DFT results

C2 Ge2 Si3 Sn1 (space group Pm) / LDA / density of electronic states g(E) within roughly 0.4 eV on either side of the Fermi level: 0.079 states/eV per atom
PtAl3 intermetallic (space group Pnma) / MACE-MPA-0 (machine-learned potential) / atomic volume: 16.5 Å³/atom
(101)-oriented Ag2 I4 Te1 surface (space group I4/m), 11.0 Å film / HSEsol / conduction band minimum below the vacuum level: 3.77 eV
(110)-oriented Al2 Ge1 Te1 surface (space group I-42d), 19.0 Å film / HSE06 / calculated Eg: 1.10 eV
LaAg2Al2 intermetallic (space group Fmmm) / r2SCAN+D3(BJ)-ATM / calculated Eg: 0.00 eV
gold indium tin antimonide AuIn2Sn2Sb (space group R-3m) / r2SCAN+SOC / density of electronic states g(E) within roughly 0.2 eV on either side of the Fermi level: 0.380 states/eV per atom
Mg2Zr4In9Pb (space group Cm), middle pair / optB88-vdW (remark: doubtful: it includes the strain energy of another functional's geometry) / pair binding energy (negative = bound): -0.095 eV
scandium nickel carbide ScNiC2, (100) slab, about 8 Å thick, with Co for the outermost Ni / r²SCAN / calculated Eg: 0.00 eV
cobalt palladium oxide CoPdO3 (space group R-3), neutral Co-on-Pd antisite defect (CoPd), 40-atom cell / r²SCAN / degree of spin polarisation around EF: 54.77 % / maximum atom-resolved spin moment: 2.538 μ_B
Br1 Cl5 Li1 Na1 Pb2 (space group P1) / HSE06 / mass density: 4.141 g cm⁻³ / mean nearest-neighbour distance: 2.687 Å / lattice constant a: 7.120 Å / unit cell dimension b: 7.200 Å / cell parameter along the c axis: 7.522 Å / Cl–neighbour distance averaged over the 4 closest atoms: 2.825 Å
NbV3O10 (space group P1) / AM05 / harmonic mean of the directional hole effective masses: 2.795 mₑ
S2 Te1 Zn3 (space group Cc), P replacing S (PS) (site 1 of 2), 1 in 12 / r2SCANh (remark: doubtful) / total spin magnetic moment of the cell: 0.500 μ_B / maximum atom-resolved spin moment: 0.068 μ_B
Li4Sr4As3P (space group Pm) / mTASK / harmonic mean of the directional hole effective masses: 0.477 mₑ
BaIrO3 (space group C2/c), Ca substituting for Ba (10-fold site), 1 in 6 / PBEsol / lattice constant a: 5.676 Å / unit cell dimension b: 9.779 Å / cell parameter along the c axis: 14.22 Å / average distance from the impurity site to the 10 nearest atoms: 2.684 Å / ΔV_atom/V_atom: -1.696 %
Ag2 Ca3 N2 Rh2 Sr1 (space group Fmmm) / r²SCAN / Sr–neighbour distance averaged over the 2 closest atoms: 2.655 Å
Bi1 O6 Sb1 Zn2 (space group R-3), neutral vacancy on the Zn sublattice (VZn), 40-atom cell, from the pure elements / HSE06 (remark: doubtful: it includes the strain energy of another functional's geometry) / defect formation energy: 5.68 eV
TiNb5C3 (space group R3), neutral Nb vacancy (site 3 of 3), 36-atom cell, from the pure elements / SevenNet-0 (machine-learned potential) / defect formation energy: 3.78 eV
La2RhGa intermetallic (space group P21/m) / PET-OMAD-S (machine-learned potential) / E_f: -0.69 eV atom⁻¹
copper palladium oxide Cu2Pd3O8 (space group Imm2) / PBEsol (remark: doubtful: the cell and its end members may not have kept one structure) / ΔH_mix relative to Cu5O8 (F-43m) and Pd5O8 (F-43m): -55.93 meV/atom
RuRh3 intermetallic (space group I4/mmm) / r²SCAN / density of electronic states g(E) within roughly 0.2 eV on either side of the Fermi level: 1.191 states/eV per atom / average band velocity magnitude at EF: 5.026 10⁵ m/s
As4 S3 Si1 Y8 (space group R-3m), Bi replacing As (BiAs) (site 1 of 2), 1 in 8 / r2SCAN+D3(BJ) / density of electronic states g(E) within roughly 0.4 eV on either side of the Fermi level: 0.229 states/eV per atom
C2 Mo1 Si1 (space group R3m) / PBEsol / density of electronic states g(E) within roughly 0.2 eV on either side of the Fermi level: 0.396 states/eV per atom / average band velocity magnitude at EF: 3.074 10⁵ m/s / isotropic shear modulus μ (Hill approximation): 96.64 GPa / VRH Young's modulus: 253.4 GPa / C11: 387.1 GPa / C12: 159.5 GPa
(11-20)-oriented As1 Cu1 Ge1 S1 surface (space group R3m), 7.6 Å film / r²SCAN / ionization energy: 5.16 eV
PdNi4Cu4 intermetallic (space group I4/mmm), (001)-oriented surface, 7.1 Å film / HSE06 / density of electronic states g(E) within roughly 0.2 eV on either side of the Fermi level: 0.242 states/eV per atom / maximum atom-resolved spin moment: 0.999 μ_B
VFe4Al3 (space group P4/mmm), neutral V vacancy, 32-atom cell, from the pure elements / r²SCAN (remark: doubtful) / defect formation energy: 3.23 eV
Al2 As3 Ga2 P1 (space group Fmm2), Te replacing As (TeAs) (site 1 of 2), 1 in 12 / LDA (remark: doubtful: it includes the strain energy of another functional's geometry) / substitutional energy: 1.01 eV
silver aluminum oxide AgAlO2 (space group I-42d) / HSE12s / calculated largest gap near EF: 2.670 eV / calculated ε(lowest unoccupied) − ε(highest occupied): 2.670 eV; vs observed: AgAlO2 (orthorhombic β, Pna21): band gap = 2.95 eV
SrAgBi (space group F-43m), (110) surface, 10.0 Å film / r2SCAN+D3(BJ) / conduction band minimum below the vacuum level: 3.32 eV
TiCu2Ga intermetallic (space group Fm-3m), Pt replacing Cu (PtCu), 1 in 16 / MACE-MPA-0 (machine-learned potential) / substitutional energy: -1.23 eV
Pt8Al intermetallic (space group I4/mmm), (100)-oriented surface, 8.3 Å film / LDA / density of electronic states g(E) within roughly 0.2 eV on either side of the Fermi level: 1.280 states/eV per atom
(11-20)-oriented Ga1 I1 O6 Pb1 surface (space group P312), 5.2 Å film / HSE06 / calculated direct gap Eg,dir: 3.958 eV
B1 La1 N1 Pt1 (space group P4/nmm) / AM05 / density of electronic states g(E) within roughly 0.4 eV on either side of the Fermi level: 0.315 states/eV per atom